Calculated properties

## Sc₄Ga₂CN (P-3m1), neutral Ga-on-Sc antisite (Ga_Sc) (next to 3 C), 32-atom supercell
SG4 results
DOS near E_F (about ±0.4 eV): 0.533 states/eV per atom